CsAsF6 in R-3 / r²SCAN / average Bader volume per Cs atom: 35.8 Å3 / average Bader volume per As atom: 5.0 Å3 / average Bader volume per F atom: 15.8 Å3
Fe4MnW in F-43m / r²SCAN / average Bader volume per W atom: 17.3 Å3 / average Bader volume per Mn atom: 11.7 Å3 / average Bader volume per Fe atom: 11.7 Å3
Sn7Ir5 in I4mm / r²SCAN / average Bader volume per Ir atom: 21.6 Å3 / average Bader volume per Sn atom: 18.8 Å3
C12H15NO2 in P2_1 / r2SCAN+rVV10 / average Bader volume per C atom: 9.2 Å3 / average Bader volume per H atom: 6.2 Å3 / average Bader volume per O atom: 14.8 Å3 / average Bader volume per N atom: 10.9 Å3
Sn4CuV in P4/mcc / r²SCAN / average Bader volume per V atom: 12.8 Å3 / average Bader volume per Cu atom: 15.0 Å3 / average Bader volume per Sn atom: 23.9 Å3
BaY3(BO3)4 in R32 / r²SCAN / average Bader volume per Ba atom: 23.8 Å3 / average Bader volume per Y atom: 12.7 Å3 / average Bader volume per B atom: 1.6 Å3 / average Bader volume per O atom: 16.5 Å3
Mn4NbP2 in P4_2/mnm / r²SCAN / average Bader volume per Nb atom: 14.2 Å3 / average Bader volume per Mn atom: 10.4 Å3 / average Bader volume per P atom: 15.7 Å3
BiSn3V12 in Pmmm / r²SCAN / average Bader volume per V atom: 13.0 Å3 / average Bader volume per Sn atom: 22.1 Å3 / average Bader volume per Bi atom: 24.3 Å3
C24H16Cd2N18 in P-1 / r2SCAN+rVV10 / average Bader volume per Cd atom: 14.5 Å3 / average Bader volume per C atom: 10.3 Å3 / average Bader volume per N atom: 14.0 Å3 / average Bader volume per H atom: 6.0 Å3
TiTaMnCo in F-43m / r²SCAN / average Bader volume per Ti atom: 9.5 Å3 / average Bader volume per Ta atom: 15.2 Å3 / average Bader volume per Mn atom: 15.1 Å3 / average Bader volume per Co atom: 14.8 Å3
MgCr2O(PO4)2 in Pnma / r2SCAN+U / average Bader volume per Mg atom: 5.5 Å3 / average Bader volume per Cr atom: 7.9 Å3 / average Bader volume per P atom: 2.7 Å3 / average Bader volume per O atom: 14.1 Å3
HfY2Rb3S6 in C2/m / r2SCAN+rVV10 / average Bader volume per Rb atom: 26.2 Å3 / average Bader volume per Y atom: 14.8 Å3 / average Bader volume per Hf atom: 13.1 Å3 / average Bader volume per S atom: 30.7 Å3
Ga2LaGe in P4/mmm / r²SCAN / average Bader volume per La atom: 21.2 Å3 / average Bader volume per Ga atom: 21.2 Å3 / average Bader volume per Ge atom: 24.1 Å3
Sc4SbPTe2 in P2/m / r²SCAN / average Bader volume per Sc atom: 12.0 Å3 / average Bader volume per Sb atom: 36.6 Å3 / average Bader volume per P atom: 30.3 Å3 / average Bader volume per Te atom: 37.8 Å3
SmP5O14 in P2_1/c / r²SCAN / average Bader volume per Sm atom: 15.0 Å3 / average Bader volume per P atom: 2.9 Å3 / average Bader volume per O atom: 15.9 Å3
C4HN7O3 in P2_1/c / r2SCAN+rVV10 / average Bader volume per C atom: 7.8 Å3 / average Bader volume per H atom: 1.6 Å3 / average Bader volume per O atom: 14.8 Å3 / average Bader volume per N atom: 14.1 Å3
Nb2RbPS10 in Pc / r²SCAN / average Bader volume per Rb atom: 31.3 Å3 / average Bader volume per Nb atom: 12.2 Å3 / average Bader volume per P atom: 9.8 Å3 / average Bader volume per S atom: 28.3 Å3
IrCsPoO6 in Imma / r²SCAN / average Bader volume per Cs atom: 35.5 Å3 / average Bader volume per Ir atom: 10.8 Å3 / average Bader volume per Po atom: 13.2 Å3 / average Bader volume per O atom: 14.2 Å3
IrRhCaAs2 in I-4m2 / r²SCAN / average Bader volume per Ca atom: 14.3 Å3 / average Bader volume per Rh atom: 17.5 Å3 / average Bader volume per Ir atom: 20.7 Å3 / average Bader volume per As atom: 20.7 Å3
Al7In6 in R-3m / r²SCAN / average Bader volume per In atom: 24.2 Å3 / average Bader volume per Al atom: 18.1 Å3
Na2In2B2P4O16(OH)2 in P21/c / r²SCAN / average Bader volume per Na atom: 9.1 Å3 / average Bader volume per In atom: 11.4 Å3 / average Bader volume per H atom: 2.4 Å3 / average Bader volume per B atom: 1.1 Å3 / average Bader volume per P atom: 2.7 Å3 / average Bader volume per O atom: 15.3 Å3
AuSbP2O8 in C2/m / r²SCAN / average Bader volume per Au atom: 31.0 Å3 / average Bader volume per Sb atom: 8.4 Å3 / average Bader volume per P atom: 2.8 Å3 / average Bader volume per O atom: 15.5 Å3
Ga2PtNiLa in P4/nmm / r²SCAN / average Bader volume per La atom: 21.2 Å3 / average Bader volume per Ni atom: 15.9 Å3 / average Bader volume per Pt atom: 25.4 Å3 / average Bader volume per Ga atom: 15.1 Å3
LaAg2SnSi in I4mm / r²SCAN / average Bader volume per La atom: 23.4 Å3 / average Bader volume per Ag atom: 20.7 Å3 / average Bader volume per Sn atom: 26.0 Å3 / average Bader volume per Si atom: 19.8 Å3